r2SCAN+rVV10//PBE0-D3(BJ) run on gas-phase reaction Mo(N(CH3)2)4 → MoH(N(CH3)2)3 + CH3NCH2 (remark: not checked against measurements; a ground state's spin is unsure) finished: reaction enthalpy ΔrH at T = 298 K = 172.5 kJ/mol
HSE06 on r2SCAN+rVV10 geometries run on polar orthorhombic (Pca21) Hf0.5Zr0.5O2, (111) film at +3% biaxial strain, one quasi-random Hf16Zr16O64 cell, uniform polarization reversal with oxygen crossing the cation planes, through Pbcm finished: theoretical electronic band gap (at the transition state) = 5.52 eV
ωB97X-D3(BJ) run on the reactant complex of the gas-phase abstraction MoOCl3 + CH3 → MoOCl2 + CH3Cl, triplet finished: Mo–Cl distance (bond broken in the reaction) = 2.27 Å, Mayer bond order for the molybdenum–chlorine bond that undergoes cleavage in the reaction = 1.02, C–Cl distance (bond formed in the reaction) = 3.17 Å, carbon-chlorine bond order from Mayer analysis for the bond that the reaction forms = 0.00
r2SCAN with semicore states run on low-density a-InGaZnO4 (ρ = 5.53 g/cm³), O atom (bonded to 2 In, 1 Ga and 1 Zn at 1.91 to 2.55 Å), defect-free quenched configuration #1 (remark: such values missed their lab check; a learned potential made the glass) finished: ¹⁷O C_Q = 2.92 MHz
r2SCAN ΔSCF on r2SCAN+rVV10 geometries run on (101) face of alpha-cristobalite SiO2 carrying 4.9 hydroxyls per square nanometre as single silanols, C atom (in C10H23MoN3; bonded to 2 H and N) of the adsorbed product of the step O-Mo(NtBu)2(NMe2)* + O → O-Mo(NtBu)2(NMeCH2)* + OH (earlier: Mo(NtBu)2(NMe2)2 binds at O-H and loses NMe2 as HNMe2), areal coverage of 0.61 per square nanometer (remark: not checked against measurements; the product may have lower forms; less sure, as electrons probably drifted into a level that the hole pulls down) finished: core-level C 1s binding-energy shift (relative to C bonded to 3 H and N in gaseous Mo(NtBu)2(NMe2)2) = -0.12 eV, final-state (screening) part of the C 1s shift (relative to C bonded to 3 H and N in gaseous Mo(NtBu)2(NMe2)2) = -2.15 eV
r2SCAN on HSE06 geometries run on monoclinic ZrO2 (P21/c), F on O's site next to interstitial H, charge +1, spin 1/2, on the O site with 3 Zr at a mean 2.09 Å, about C1 symmetry, nucleus: O with 4 Zr at 2.11 to 2.31 Å, 2.11 Å from the atom with the most spin (remark: this charge is never the stable one) finished: oxygen-17 quadrupole coupling constant (QCC) = 0.41 MHz, net spin within the atom's Voronoi cell = 0.077 electrons
r2SCAN molecular dynamics run on single layer of MoS2, one impact of a neutral 25 eV H atom, target at 0 K, bombarded at normal incidence, line of incidence 1.44 and 1.89 Å from two S atoms in the top surface plane, depth zero at the highest host atom, negative on the vacuum side (remark: one trajectory, not a mean) finished: net potential-energy increase ΔEp after 5.6 fs = 0.56 eV, net potential-energy increase ΔEp after 6.1 fs = 0.53 eV, net potential-energy increase ΔEp after 7.4 fs = 0.33 eV, net potential-energy increase ΔEp after 9.3 fs = -0.01 eV, net potential-energy increase ΔEp after 10.2 fs = -0.16 eV, net potential-energy increase ΔEp after 12 fs = -0.06 eV
r2SCAN on r2SCAN+rVV10 geometries run on vitreous LaAlO3, reaction La-O + H2O → La-OH + H-O of one molecule with one La-O bond, one La–O bond (2.5 Å, chosen for a low saddle-point energy), La under attack 6-fold coordinated by O, leaving O shared by 1 Al and 3 La at 91°, 111° and 141° to the bond (remark: not checked against measurements; a learned potential made the glass; other bonds change too; the search is unsure in glasses with a metal) finished: ΔE(free molecule + empty glass → pre-reaction complex) = -0.68 eV
RPBE//rev-vdW-DF2 run on SiHCl3* → SiCl3* + H* on the Si-terminated (10-11) surface of hexagonal MoSi2 (remark: DFT didn't follow the whole path) finished: saddle-point energy with respect to the gaseous reactant = 0.86 eV
r2SCAN run on N occupying the oxygen site in amorphous 5:1:6 In-Ga-Zn oxide, nearest neighbors of the original O atom: In (2.03 Å), Zn (2.05 Å), In (2.09 Å), Zn (2.44 Å), EF = EC, vs. ½N2 and ½O2 (remark: a learned potential made the glass; not checked against measurements, and a related check on crystals missed; one site in one model) finished: formation energy of the defect in the +1 charge state = 4.91 eV, formation energy of the defect in the -1 charge state = 4.60 eV
RPBE//rev-vdW-DF2 run on surface dissociation step CH3CH2CH3* + * → CH3CH2CH2* + H* on Al/Ni-terminated NiAl(110) (remark: the reactant is unbound in this method, so this means little) finished: reaction barrier measured from the adsorbed reactant = 1.67 eV
rev-vdW-DF2 run on the reaction COOH* → CO* + OH* on Rh(211) finished: d(C–O) at the transition state for the bond being cleaved = 1.74 Å, ν‡ (magnitude of the imaginary frequency, fixed slab) = 322 cm^-1, net Bader charge of the adsorbate at the transition state = -0.39 e, zero-point energy contribution to the forward activation barrier = -0.08 eV
B3LYP-D4/C-PCM run on second transition state in the aqueous cleavage of the Si-O bond of Si(OSiH3)2(CH3)-OSiH3 (a cluster model of a low-k organosilicate) by H2SO4, 3 further explicit waters, etchant at 1 mol/L, its parts already together, associative path; at this point: Si-O breaks and H transfer finished: length of the Si–O bond to the leaving group = 2.273 Å, imaginary-mode frequency νi (magnitude) = 85 cm^-1
HSE06 run on an O vacancy near the interface of amorphous HfO2 on amorphous In2O3, 0.6 Å into the amorphous In2O3 from interface 1 (remark: one site in one model; a metastable level; the glass itself may hold the carrier; this method missed its lab check) finished: thermodynamic transition level ε(+1/0) relative to the valence band maximum of amorphous In2O3 = 1.89 eV
HSE06 run on 4H-SiC (P63mc), carbon divacancy (V_{C}–V_{C}), C(k) and C(k) sites, total magnetization 1 μ_B (q = +1) and 0 μ_B (q = 0) (remark: such energies were too low in their lab check) finished: vertical emission energy for recombination of a conduction band electron with the defect in charge state +1 = 0.95 eV, vertical photoionization energy for electron emission from charge state 0 = 1.93 eV, vertical luminescence energy for valence-band hole capture, initial defect charge 0 = 1.21 eV, E_opt (vertical), hole photoionization to the valence band from charge +1 = 2.19 eV
r2SCAN+rVV10 run on single Fe atom on free-standing ML 1H-MoS2 with one empty S column (remark: not checked against measurements) finished: energy barrier for passing through the monolayer from the landing site = 2.67 eV
r2SCAN+rVV10 run on m-HfO2(-111) chlorinated to 9.2 Cl per nm², reaction Hf* + Cl* + Hdmae(g) → Hf(dmae)* + HCl(g) (dmae = 2-dimethylaminoethoxide) at a top Hf atom (originally bonded to 4 O and 3 Cl), periodic surface cell, 1.31 nm² in area (remark: not checked against measurements; includes the strain of a crowded layer; may include a rearrangement of the surface) finished: ΔE of ligand uptake = -1.13 eV
ωB97M-V//ωB97X-D3(BJ) run on gas-phase fragmentation reaction [(SiF3)2O]⁺ → [SiF3]⁺ + SiF3O, parent molecule: hexafluorodisiloxane (remark: not checked against measurements) finished: energy change on dissociation at 0 K = 2.30 eV
rev-vdW-DF2 run on CH2C(ads) → CH2(ads) + C(ads) on Si-terminated CoSi2(111) (remark: not checked against measurements; the surface itself rearranges) finished: reaction energy with each species adsorbed separately = 0.82 eV
transition-state theory on r2SCAN+rVV10 run on clean Ru(0001) surface, tetrakis(dimethylamido)hafnium adsorbed on a full inhibitor layer of benzaldehyde (bound by benzaldehyde → C7H5O* + ½ H2; 2.5 per nm²), 1.57 nm² of surface per supercell (remark: not checked against measurements; with estimated vibrations) finished: Arrhenius activation energy of molecular desorption at 250 °C = 0.82 eV, log10 of the prefactor of molecular desorption in s⁻¹ at 250 °C = 19.1, log10[k_des,mol (s⁻¹)] at 150 °C = 9.3, log10[k_des,mol (s⁻¹)] at 250 °C = 11.2, log10[k_des,mol (s⁻¹)] at 350 °C = 12.4
r2SCAN run on a-InZnO (In:Zn = 1:1), Zn atom (neighbours O at 1.96, 1.97, 2.03, 2.09 and 2.35 Å; nearest metal Zn at 2.95 Å; 2.41 Å from the defect) at interstitial H (charge +1; as a hydroxyl; nearest metals Zn at 2.2 Å, Zn at 2.4 Å, Zn at 2.5 Å, In at 2.6 Å and In at 2.7 Å) (remark: such values missed their lab check; a learned potential made the glass; includes a lasting rearrangement of the glass) finished: ⁶⁷Zn quadrupole coupling constant (C_Q) = 24.8 MHz, ηQ = 0.36
r2SCAN+rVV10 run on wurtzite AlN with Sc on 25% of the cation sites, (0001) film at +1% biaxial strain, one quasi-random Al36Sc12N48 cell, uniform polarization reversal through the layered hexagonal structure finished: c-axis spontaneous polarization, half the polarization change on switching = 110.6 μC/cm2, mean anion displacement between the two polarization states, relative to the cations = 1.029 Å, average effective charge carried by an anion during switching = -3.04 e
RPBE//rev-vdW-DF2 run on elementary step NH3* → NH2* + H* on NH-covered Mo(110) with 7.1 preadsorbed NH per nm², slab area 1.12 × 10⁻¹⁴ cm² per cell (remark: the layer has a lower arrangement that the search missed; counts from the reactant's rearranged layer; the search may have missed a lower arrangement of the layer) finished: reverse barrier referenced to the products adsorbed separately = 1.42 eV, ΔETS relative to the clean surface (gas-phase reference for both) = 0.31 eV
r2SCAN run on a-InZnO (In:Zn = 1:3), O atom (bonded to 1 In and 3 Zn at 1.93 to 2.10 Å), defect-free quenched configuration #1 (remark: such values missed their lab check; a learned potential made the glass) finished: ¹⁷O C_Q = -1.82 MHz, ηQ = 0.83